Relaxed structures from a DFT study of a C vacancy near the interface of SiO2 on 4H-SiC(1-100)

They can include metastable forms and reference structures, such as a clean host or a free molecule. Learned potentials proposed many of the starting structures, and made any amorphous part.

A periodic cell (C79H4O69Si112), relaxed in r2SCAN:
264
Lattice="12.3112 0 0 0 10.0772 0 -0.1149 0.7693 25.09" pbc="T T T"
C 4.615 7.178 0.15
Si 7.631 5.153 0.176
Si 4.539 5.264 0.166
C 7.768 7.058 0.198
C 1.499 7.168 0.234
H 3.044 10.015 0.173
Si 10.756 5.128 0.34
Si 1.488 5.277 0.304
C 10.749 7.021 0.366
C 6.085 4.562 1.045
Si 6.105 2.678 1.134
Si 3.036 2.767 1.111
C 9.159 4.526 1.119
Si 3.065 7.746 1.125
Si 6.172 7.759 1.05
Si 12.302 2.635 1.152
Si 9.191 2.682 1.221
C -0.004 4.52 1.164
C 3.043 4.66 1.173
Si 9.22 7.744 1.194
Si 12.288 7.744 1.178
C 3.051 9.614 1.196
C 6.176 9.642 1.159
C 9.199 9.639 1.178
C 12.241 9.623 1.19
Si 1.506 0.177 2.038
Si 4.6 0.188 2.021
C 1.536 2.07 2.022
C 4.559 2.086 1.997
Si 7.672 0.176 2.09
Si 10.73 0.17 2.094
C 7.641 2.072 2.066
C 10.75 2.065 2.066
C 6.158 7.102 2.849
Si 3.054 5.232 2.937
Si 6.119 5.202 2.867
Si 9.185 5.197 2.907
Si 12.288 5.183 2.937
C 3.063 7.12 2.912
C 9.211 7.093 2.944
C 12.29 7.084 2.936
Si 1.52 2.685 3.807
Si 4.577 2.692 3.792
Si 7.658 2.693 3.827
Si 10.747 2.685 3.828
C 1.518 4.575 3.826
C 4.595 4.582 3.793
C 7.651 4.581 3.798
C 10.731 4.572 3.803
Si 1.52 7.726 3.815
Si 4.613 7.735 3.777
Si 7.67 7.722 3.814
Si 10.75 7.715 3.83
C 1.506 9.613 3.818
C 4.602 9.624 3.804
C 7.674 9.61 3.848
C 10.741 9.604 3.853
Si 3.051 0.161 4.699
Si 6.129 0.173 4.711
Si 9.21 0.168 4.737
Si 12.288 0.162 4.722
C 3.05 2.055 4.691
C 6.117 2.068 4.69
C 9.206 2.066 4.716
C 12.288 2.057 4.701
Si 1.51 5.2 5.598
Si 4.597 5.206 5.568
Si 7.663 5.215 5.584
Si 10.737 5.204 5.581
C 1.515 7.096 5.595
C 4.608 7.104 5.562
C 7.671 7.108 5.598
C 10.744 7.095 5.599
Si -0.029 2.671 6.476
Si 3.044 2.669 6.463
Si 6.126 2.695 6.459
Si 9.213 2.697 6.491
C 3.06 4.561 6.464
C 6.124 4.583 6.464
C 9.208 4.586 6.48
C 12.269 4.561 6.468
Si 3.066 7.716 6.465
Si 6.133 7.734 6.482
Si 9.215 7.733 6.499
Si 12.28 7.717 6.485
C -0.03 9.601 6.502
C 3.052 9.601 6.483
C 6.133 9.623 6.487
C 9.218 9.622 6.51
C 4.59 2.066 7.329
C 1.499 2.017 7.354
C 7.666 2.077 7.355
C 10.753 2.076 7.396
Si 1.509 10.191 7.399
Si 4.589 10.247 7.362
Si 7.674 10.26 7.377
Si 10.757 10.254 7.404
Si 3.071 5.185 8.238
Si 6.123 5.226 8.235
Si 12.251 5.189 8.24
C 3.083 7.076 8.235
Si 9.213 5.23 8.263
C 6.137 7.12 8.265
C 9.222 7.125 8.288
C 12.255 7.079 8.252
Si 1.488 2.665 9.105
Si 4.592 2.703 9.082
Si 7.665 2.716 9.122
C 1.494 4.53 9.067
C 7.658 4.605 9.098
C 4.59 9.619 9.134
Si 10.756 2.712 9.186
C 4.609 4.594 9.166
C 10.732 4.605 9.207
Si 1.515 7.549 9.155
Si 4.597 7.736 9.159
Si 7.678 7.76 9.161
Si 10.76 7.753 9.2
C 1.504 9.522 9.227
C 7.683 9.644 9.154
C 10.766 9.64 9.189
C 3.046 2.046 9.916
C 6.111 2.083 9.962
C 9.198 2.093 10.024
Si 3.058 10.215 10.037
Si 6.127 10.277 10.001
C -0.006 2.093 10.105
Si -0.017 10.253 10.116
Si 9.223 10.287 10.057
Si 1.494 5.35 10.741
Si 7.649 5.27 10.841
Si 4.632 5.275 10.976
Si 10.74 5.312 11.008
C 4.561 7.166 10.963
C 7.682 7.169 10.952
C 10.817 7.201 11.025
Si 3.016 2.769 11.592
Si 6.067 2.722 11.707
C 3.003 4.694 11.713
Si 9.212 2.732 11.787
C 6.204 4.596 11.85
C 9.132 4.611 11.764
Si 6.138 7.839 11.849
C 3.069 9.647 11.84
C 6.134 9.713 11.775
Si 0.005 2.824 11.899
C -0.006 4.748 11.879
Si 9.214 7.855 11.899
C -0.011 9.699 11.941
C 9.234 9.735 11.857
Si 0.115 7.842 12.022
Si 2.968 7.784 11.973
C 4.504 2.162 12.58
C 7.604 2.159 12.63
C 1.609 2.135 12.655
C 10.748 2.168 12.709
Si 1.571 10.322 12.724
Si 4.598 10.344 12.663
Si 7.651 10.365 12.682
Si 10.761 10.366 12.815
O 8.701 4.984 13.139
O 3.408 6.965 13.348
Si 7.155 4.494 13.519
Si 2.993 5.391 13.454
O 12.077 7.131 13.464
O 6.377 7.529 13.471
O 8.978 7.598 13.526
Si 0.065 5.53 13.619
H 10.677 2.572 13.728
O 7.307 2.88 13.882
O 2.111 2.619 13.95
Si 3.761 2.824 14.123
H 4.646 9.913 14.075
O 1.56 5.341 14.184
O 7.609 9.753 14.198
O 4.006 4.445 14.312
Si 7.651 8.122 14.343
O 1.729 9.808 14.256
O 10.814 9.922 14.395
O 11.385 4.971 14.764
O 6.659 5.164 14.869
O 4.182 2.106 15.483
Si 1.752 9.062 15.69
O 2.777 7.802 15.757
O 7.628 7.83 15.935
Si 11.171 9.439 15.907
O 0.23 8.567 15.958
Si 11.301 4.648 16.347
Si 6.094 5.203 16.381
O 5.061 6.453 16.443
O 10.976 3.068 16.48
O 9.942 8.661 16.572
Si 3.981 7.573 16.831
O 2.267 10.145 16.791
O 11.476 0.597 16.885
Si 4.178 2.871 16.913
O 5.46 3.824 16.94
O 10.081 5.446 17.027
O 2.925 3.882 17.075
O 0.409 4.923 17.123
O 4.62 9.071 17.102
Si 8.502 8.355 17.237
O 7.384 5.298 17.304
Si 11.676 2.034 17.506
O 0.92 2.426 17.709
Si 3.587 10.189 17.745
Si 1.505 3.934 17.824
O 4.169 1.615 17.943
Si 8.791 5.539 18.005
O 7.782 9.646 17.96
O 3.252 7.139 18.218
O 8.693 7.15 18.342
O 11.032 2.179 18.971
O 8.912 4.37 19.145
O 3.2 9.625 19.217
O 1.785 4.338 19.362
Si 8.027 10.214 19.495
Si 3.341 8.04 19.566
O 9.602 9.806 19.615
O 7.9 1.797 19.772
O 4.825 7.789 20.144
Si 8.566 3.257 20.313
O 11.704 8.175 20.341
O 2.092 7.622 20.477
O 7.022 9.328 20.469
Si 11.278 2.177 20.57
Si 10.678 9.385 20.744
Si 1.205 4.348 20.87
O 11.535 0.653 21.066
O 9.896 2.803 21.129
O 0.201 3.094 21.051
O 0.392 5.747 21.054
Si 0.615 7.354 21.066
Si 6.12 8.078 21.062
O 6.945 6.686 21.225
O 7.771 4.187 21.417
O 2.452 4.153 21.924
O 9.675 8.974 21.936
Si 7.802 5.65 22.149
O 9.246 6.42 22.341
O 5.503 8.34 22.528
O 0.615 7.896 22.576
Si 9.38 7.886 23.061
O 2.942 8.949 23.11
Si 2.753 4.499 23.477
Si 1.412 8.782 23.645
Si 4.479 8.918 23.612
O 4.104 5.409 23.743
O 7.311 5.465 23.699
O 0.779 10.297 23.686
O 4.963 10.486 23.741
O 7.649 0.882 23.856
O 10.498 0.855 23.887
O 1.465 5.41 23.893
O 8.003 8.233 23.897
H 10.697 5.482 24.02
O 10.656 8.118 24.04
Si 11.987 1.024 24.562
Si 6.175 1.104 24.554
Si 9.073 1.19 24.598
O 2.865 3.249 24.552
O 5.968 2.714 24.743
O -0.09 2.643 24.761
O 9.082 2.812 24.809

A periodic cell (C79H4O69Si112, charge +1, net moment 1 μB), relaxed in r2SCAN:
264
Lattice="12.3112 0 0 0 10.0772 0 -0.1149 0.7693 25.09" pbc="T T T"
Si 7.629 5.162 0.178
Si 4.537 5.273 0.165
C 7.767 7.066 0.201
C 1.497 7.176 0.235
C 4.612 7.186 0.152
H 3.042 10.023 0.173
Si 10.756 5.138 0.341
Si 1.487 5.286 0.304
C 10.748 7.03 0.369
C 6.083 4.571 1.049
Si 6.169 7.768 1.048
Si 6.104 2.687 1.132
Si 3.034 2.776 1.113
C 9.159 4.536 1.123
Si 3.063 7.755 1.122
Si 12.302 2.645 1.152
Si 9.191 2.692 1.22
C -0.004 4.53 1.169
C 3.042 4.67 1.178
Si 9.219 7.753 1.193
Si 12.288 7.754 1.176
C 3.05 9.623 1.197
C 9.198 9.648 1.177
C 12.241 9.632 1.191
C 6.174 9.65 1.158
Si 1.505 0.188 2.034
Si 4.6 0.198 2.016
C 1.535 2.08 2.026
C 4.558 2.095 2.001
Si 7.671 0.185 2.085
Si 10.729 0.18 2.09
C 7.64 2.081 2.067
C 10.749 2.075 2.069
Si 3.052 5.242 2.938
Si 6.117 5.211 2.866
Si 9.185 5.206 2.906
Si 12.288 5.193 2.938
C 3.06 7.131 2.916
C 6.155 7.111 2.853
C 9.212 7.102 2.948
C 12.291 7.094 2.941
Si 1.519 2.697 3.807
Si 4.577 2.702 3.79
Si 7.657 2.701 3.823
Si 10.746 2.696 3.827
C 1.517 4.587 3.834
C 4.592 4.593 3.799
C 7.65 4.589 3.799
C 10.732 4.583 3.81
Si 1.519 7.738 3.814
Si 4.61 7.746 3.775
Si 7.669 7.731 3.808
Si 10.752 7.725 3.828
C 1.505 9.625 3.821
C 4.601 9.634 3.805
C 7.673 9.619 3.847
C 10.741 9.614 3.854
Si 3.052 0.174 4.692
Si 6.129 0.182 4.704
Si 9.208 0.177 4.73
Si 12.286 0.175 4.716
C 3.049 2.069 4.697
C 6.117 2.076 4.691
C 9.205 2.075 4.717
C 12.287 2.07 4.707
Si 1.509 5.212 5.602
Si 4.596 5.216 5.57
Si 7.662 5.222 5.579
Si 10.736 5.214 5.583
C 1.515 7.109 5.606
C 4.603 7.114 5.573
C 7.671 7.114 5.595
C 10.747 7.105 5.609
Si 3.046 2.686 6.463
Si 6.127 2.701 6.455
Si 9.21 2.703 6.486
Si 12.278 2.687 6.475
C 3.057 4.578 6.481
C 6.123 4.589 6.465
C 9.207 4.592 6.482
C 12.269 4.579 6.484
Si -0.03 7.732 6.485
Si 3.062 7.732 6.466
Si 6.136 7.742 6.473
Si 9.211 7.74 6.489
C -0.03 9.615 6.503
C 3.051 9.616 6.485
C 6.134 9.629 6.484
C 9.216 9.628 6.507
C 4.591 2.073 7.33
C 1.498 2.044 7.359
C 7.666 2.081 7.356
C 10.751 2.084 7.398
Si 1.509 10.223 7.378
Si 4.593 10.256 7.354
Si 7.674 10.265 7.371
Si 10.751 10.263 7.395
Si 6.126 5.226 8.23
Si 3.069 5.198 8.254
Si 9.208 5.23 8.258
Si 12.251 5.201 8.254
C 3.075 7.093 8.269
C 6.142 7.12 8.257
C 9.216 7.125 8.28
C 12.261 7.095 8.284
Si 1.488 2.673 9.113
Si 4.597 2.704 9.079
Si 7.665 2.715 9.12
C 1.492 4.557 9.099
C 7.658 4.603 9.101
Si 1.513 7.657 9.12
Si 4.619 7.742 9.147
C 4.596 9.62 9.131
Si 10.75 2.713 9.183
C 4.611 4.596 9.17
C 10.729 4.608 9.211
Si 7.677 7.759 9.153
Si 10.736 7.759 9.186
C 1.504 9.566 9.207
C 7.682 9.642 9.152
C 10.76 9.642 9.185
C 3.05 2.049 9.917
C 6.112 2.081 9.965
C 9.197 2.091 10.028
Si 3.066 10.227 10.019
Si 6.132 10.276 9.999
C -0.009 2.097 10.109
Si -0.026 10.268 10.095
Si 9.216 10.286 10.053
Si 1.485 5.247 10.819
Si 7.649 5.253 10.844
C 4.628 7.141 10.947
C 7.683 7.154 10.945
Si 4.651 5.244 10.977
Si 10.721 5.281 11.011
C 10.751 7.176 11.01
Si 3.027 2.733 11.604
Si 6.072 2.705 11.712
C 3.019 4.657 11.729
Si 9.209 2.714 11.793
C 9.126 4.591 11.776
C 3.072 9.62 11.819
C 6.138 9.701 11.773
Si -0.002 2.786 11.913
C 6.207 4.578 11.859
C -0.025 4.712 11.902
Si 3.136 7.777 11.892
Si 6.174 7.831 11.851
Si 9.176 7.847 11.899
Si 12.252 7.844 11.932
C -0.016 9.679 11.913
C 9.226 9.721 11.852
C 4.511 2.135 12.588
C 7.605 2.144 12.637
C 1.614 2.096 12.657
C 10.742 2.14 12.719
Si 1.57 10.275 12.724
Si 4.608 10.324 12.669
Si 7.65 10.355 12.688
Si 10.747 10.343 12.819
O 8.7 4.971 13.146
O 3.311 6.955 13.296
O 12.213 7.124 13.386
Si 7.157 4.478 13.535
Si 2.987 5.356 13.461
O 6.379 7.518 13.473
O 8.972 7.585 13.525
Si 0.078 5.509 13.628
H 10.676 2.537 13.742
O 7.308 2.863 13.888
O 2.12 2.577 13.951
Si 3.769 2.801 14.136
H 4.633 9.873 14.075
O 1.562 5.278 14.199
O 7.608 9.741 14.2
O 1.727 9.756 14.243
O 4.015 4.428 14.309
Si 7.651 8.111 14.36
O 10.816 9.866 14.378
O 11.372 5.044 14.779
O 6.657 5.151 14.877
O 4.2 2.095 15.492
Si 1.752 9.028 15.693
O 2.783 7.771 15.751
O 7.636 7.824 15.946
Si 11.176 9.427 15.911
O 0.226 8.538 15.954
Si 11.308 4.674 16.364
Si 6.1 5.191 16.398
O 5.064 6.439 16.442
O 10.993 3.09 16.463
O 9.94 8.675 16.589
O 11.505 0.619 16.828
Si 3.982 7.555 16.841
O 2.266 10.124 16.777
Si 4.184 2.861 16.927
O 5.47 3.81 16.953
O 2.935 3.88 17.066
O 0.426 4.939 17.118
O 10.091 5.462 17.051
O 4.615 9.057 17.098
O 7.396 5.298 17.305
Si 8.5 8.36 17.257
Si 11.686 2.044 17.488
O 0.927 2.438 17.701
Si 3.58 10.173 17.745
Si 1.517 3.944 17.825
O 4.158 1.6 17.945
Si 8.794 5.543 18.025
O 7.771 9.649 17.965
O 3.25 7.124 18.223
O 8.688 7.154 18.357
O 11.031 2.16 18.948
O 8.912 4.37 19.154
O 3.186 9.609 19.212
O 1.799 4.349 19.359
Si 8.023 10.216 19.504
Si 3.335 8.027 19.572
O 9.597 9.799 19.612
O 7.898 1.797 19.78
O 4.822 7.785 20.145
Si 8.568 3.255 20.322
O 11.697 8.165 20.342
O 2.087 7.609 20.481
O 7.018 9.327 20.473
Si 11.284 2.168 20.551
Si 10.675 9.38 20.741
Si 1.208 4.346 20.866
O 0.211 3.084 21.022
O 11.539 0.646 21.053
O 9.908 2.799 21.118
O 0.386 5.739 21.056
Si 0.608 7.346 21.07
Si 6.118 8.074 21.065
O 6.945 6.684 21.228
O 7.78 4.186 21.429
O 2.449 4.153 21.927
O 9.673 8.981 21.939
Si 7.803 5.652 22.154
O 9.245 6.426 22.35
O 5.5 8.338 22.531
O 0.61 7.895 22.578
Si 9.378 7.894 23.063
O 2.939 8.953 23.109
Si 2.751 4.503 23.477
Si 1.408 8.786 23.64
Si 4.476 8.923 23.609
O 4.101 5.414 23.747
O 7.308 5.47 23.705
O 0.778 10.302 23.686
O 4.962 10.491 23.741
O 7.647 0.893 23.856
O 10.498 0.864 23.887
O 1.463 5.414 23.897
O 8.002 8.244 23.903
H 10.7 5.487 24.022
O 10.654 8.128 24.044
Si 6.172 1.112 24.549
Si 11.987 1.032 24.558
Si 9.072 1.2 24.594
O 2.864 3.256 24.557
O 5.963 2.722 24.745
O -0.089 2.651 24.764
O 9.082 2.822 24.81

A periodic cell (C79H4O69Si112, charge +1, net moment 1 μB), relaxed in r2SCAN:
264
Lattice="12.3112 0 0 0 10.0772 0 -0.1149 0.7693 25.09" pbc="T T T"
Si 7.626 5.167 0.18
Si 4.528 5.277 0.17
C 7.761 7.072 0.202
C 1.489 7.181 0.238
C 4.603 7.191 0.155
H 3.035 10.028 0.177
Si 10.75 5.144 0.348
Si 1.48 5.291 0.31
C 10.743 7.036 0.374
Si 6.096 2.692 1.137
Si 3.027 2.783 1.12
C 9.154 4.542 1.13
C 6.076 4.577 1.052
Si 3.055 7.761 1.127
Si 6.16 7.772 1.052
Si 9.185 2.698 1.225
Si 12.296 2.651 1.158
C 12.301 4.536 1.177
C 3.035 4.676 1.186
Si 9.213 7.759 1.195
Si 12.283 7.76 1.182
C 3.042 9.63 1.201
C 12.235 9.638 1.193
C 6.165 9.655 1.161
C 9.191 9.654 1.179
Si 1.498 0.195 2.039
Si 4.592 0.203 2.021
C 1.528 2.087 2.035
C 4.551 2.102 2.009
Si 7.663 0.189 2.086
Si 10.722 0.186 2.091
C 7.633 2.086 2.07
C 10.743 2.081 2.075
Si 3.045 5.25 2.947
Si 6.109 5.217 2.873
Si 9.18 5.211 2.913
Si 12.283 5.2 2.948
C 3.05 7.138 2.923
C 6.141 7.116 2.86
C 9.204 7.108 2.95
C 12.285 7.102 2.948
Si 1.513 2.706 3.816
Si 4.57 2.709 3.799
Si 7.65 2.704 3.826
Si 10.74 2.703 3.833
C 1.511 4.596 3.849
C 4.584 4.601 3.811
C 7.643 4.592 3.803
C 10.728 4.59 3.821
Si 1.512 7.747 3.824
Si 7.659 7.734 3.808
Si 10.744 7.732 3.831
Si 4.595 7.752 3.789
C 1.498 9.635 3.826
C 4.591 9.639 3.81
C 7.665 9.622 3.848
C 10.733 9.62 3.854
Si 3.045 0.183 4.699
Si 6.121 0.184 4.707
Si 9.199 0.18 4.729
Si 12.276 0.185 4.717
C 3.042 2.08 4.709
C 6.111 2.078 4.695
C 9.198 2.078 4.72
C 12.281 2.081 4.716
Si 1.504 5.224 5.619
Si 4.586 5.225 5.586
Si 7.655 5.222 5.582
Si 10.733 5.222 5.595
C 1.504 7.119 5.619
C 4.58 7.122 5.597
C 7.657 7.114 5.59
C 10.738 7.114 5.61
Si 3.043 2.705 6.476
Si 6.122 2.698 6.459
Si 9.204 2.702 6.489
Si 12.271 2.706 6.484
C 3.051 4.599 6.509
C 6.118 4.586 6.47
C 9.201 4.591 6.485
C 12.268 4.594 6.508
Si 3.035 7.744 6.506
Si 6.125 7.74 6.476
Si 9.196 7.741 6.482
Si 12.271 7.744 6.491
C 3.039 9.629 6.49
C 6.125 9.627 6.486
C 9.206 9.628 6.504
C 12.275 9.63 6.501
C 4.586 2.07 7.336
C 1.494 2.086 7.371
C 7.661 2.073 7.36
C 10.746 2.086 7.401
Si 1.5 10.265 7.368
Si 4.586 10.253 7.357
Si 7.665 10.257 7.371
Si 10.741 10.266 7.39
Si 6.124 5.212 8.234
Si 3.059 5.222 8.293
Si 9.203 5.222 8.26
Si 12.255 5.219 8.286
C 3.015 7.117 8.346
C 6.129 7.106 8.251
C 9.191 7.115 8.262
C 12.238 7.108 8.286
Si 1.49 2.691 9.141
Si 4.597 2.686 9.085
Si 7.663 2.696 9.125
C 7.657 4.584 9.105
C 4.593 9.601 9.133
C 7.675 9.622 9.149
Si 10.744 2.713 9.184
C 1.501 4.605 9.169
C 4.613 4.577 9.175
C 10.726 4.602 9.217
Si 4.616 7.722 9.154
Si 7.665 7.738 9.152
Si 10.699 7.748 9.167
Si 1.414 7.774 9.187
C 1.486 9.644 9.163
C 10.749 9.636 9.175
C 3.054 2.024 9.927
C 6.111 2.053 9.971
C 9.197 2.073 10.03
Si 3.056 10.2 10.006
Si 6.128 10.248 10.001
Si 9.209 10.268 10.046
C -0.018 2.114 10.113
Si -0.037 10.298 10.073
Si 1.57 5.182 10.945
Si 7.665 5.213 10.853
C 4.711 7.069 10.934
C 7.694 7.113 10.94
Si 4.694 5.174 10.985
Si 10.729 5.248 11.017
C 10.685 7.136 10.981
Si 3.06 2.649 11.628
Si 6.083 2.642 11.727
Si 12.243 7.83 11.672
Si 9.219 2.675 11.801
C 3.094 4.54 11.774
C 9.143 4.55 11.789
Si 3.229 7.618 11.842
Si 6.212 7.779 11.849
C 3.043 9.484 11.79
C 6.144 9.646 11.77
C 9.222 9.686 11.838
Si 0.006 2.748 11.932
C 6.231 4.517 11.872
C -0.006 4.676 11.925
Si 9.17 7.813 11.888
C -0.022 9.657 11.86
C 4.528 2.025 12.606
C 7.621 2.097 12.645
C 1.629 2.023 12.659
C 10.75 2.093 12.726
Si 1.561 10.193 12.703
Si 4.598 10.212 12.665
Si 7.654 10.312 12.687
Si 10.754 10.291 12.795
O 0.209 7.139 13.13
O 8.716 4.926 13.159
O 3.367 6.868 13.289
Si 7.173 4.428 13.543
Si 3.048 5.269 13.489
O 6.405 7.474 13.474
O 8.99 7.55 13.517
Si 0.164 5.555 13.592
H 10.675 2.475 13.755
O 7.319 2.813 13.897
O 2.14 2.486 13.961
H 4.606 9.738 14.063
Si 3.789 2.704 14.153
O 1.612 5.21 14.208
O 1.718 9.704 14.23
O 7.616 9.703 14.198
O 4.056 4.33 14.342
O 10.818 9.785 14.343
Si 7.674 8.075 14.36
O 11.43 5.275 14.787
O 6.661 5.115 14.872
O 4.222 2.025 15.521
Si 1.754 8.996 15.688
O 2.785 7.737 15.75
O 7.671 7.805 15.947
Si 11.186 9.43 15.893
O 0.223 8.519 15.964
Si 11.372 4.771 16.342
O 11.075 3.175 16.374
Si 6.118 5.16 16.397
O 5.072 6.404 16.444
O 9.953 8.727 16.626
O 11.542 0.686 16.706
Si 3.988 7.523 16.84
O 2.274 10.101 16.762
Si 4.213 2.829 16.938
O 5.508 3.77 16.959
O 2.979 3.869 17.065
O 0.49 4.994 17.11
O 10.139 5.492 17.077
O 4.618 9.027 17.094
O 7.432 5.29 17.275
Si 8.508 8.368 17.265
Si 11.71 2.094 17.411
O 0.943 2.477 17.689
Si 3.584 10.148 17.739
Si 1.559 3.972 17.818
O 4.164 1.573 17.964
Si 8.816 5.55 18.018
O 7.752 9.646 17.967
O 3.258 7.093 18.224
O 8.692 7.157 18.36
O 11.02 2.161 18.864
O 8.912 4.373 19.143
O 3.178 9.582 19.2
O 1.843 4.379 19.352
Si 8.009 10.214 19.504
Si 3.334 8.003 19.57
O 9.582 9.788 19.607
O 7.89 1.797 19.779
O 4.819 7.772 20.15
Si 8.573 3.256 20.309
O 11.691 8.153 20.335
Si 11.293 2.164 20.47
O 2.084 7.591 20.477
O 7.009 9.325 20.479
Si 10.676 9.378 20.724
Si 1.218 4.346 20.846
O 0.225 3.076 20.937
O 11.552 0.646 20.985
O 9.929 2.791 21.068
O 0.381 5.729 21.052
Si 0.602 7.337 21.067
Si 6.113 8.069 21.071
O 6.943 6.68 21.233
O 7.805 4.187 21.431
O 2.433 4.144 21.934
O 9.691 8.997 21.943
Si 7.812 5.654 22.156
O 9.249 6.441 22.349
O 5.493 8.335 22.536
O 0.606 7.894 22.573
Si 9.382 7.908 23.064
O 2.93 8.955 23.111
Si 2.738 4.504 23.482
Si 1.399 8.787 23.639
Si 4.468 8.925 23.611
O 7.318 5.471 23.707
O 0.765 10.303 23.683
O 4.956 10.492 23.741
O 4.089 5.416 23.752
O 7.64 0.901 23.859
O 10.491 0.873 23.888
O 1.454 5.418 23.903
O 8.003 8.253 23.904
H 10.694 5.493 24.029
O 10.655 8.136 24.051
Si 11.98 1.037 24.56
Si 6.164 1.117 24.552
Si 9.066 1.207 24.596
O 2.855 3.26 24.565
O 5.952 2.727 24.749
O -0.093 2.656 24.77
O 9.076 2.829 24.815
